Formula; Space group; Theory; Remark; E_f [eV/atom]
HgZnSSe; No. 160; PET-MAD-S 1.6 (machine-learned potential); -; -0.57
Zr3VC4; Pm-3m; DFT (PBEsol); -; -0.68
ScTaMnCo; No. 99; DFT (PBE); -; -0.22
Mn₆FeNi; No. 200; PET-OMat-S (machine-learned potential); -; 0.01
SiGe₂Sb₄; No. 11; DFT (PBEsol); -; 0.31
Zn₄SeTe₃; No. 160; PBEsol+D3; doubtful: it includes the strain energy of another functional's geometry; -0.27
Sc2InAlN4; Cmmm; SevenNet-l3i5 (machine-learned potential); -; -1.13
MgMnSeTe; No. 6; MACE-MPA-0 (machine-learned potential); -; -0.62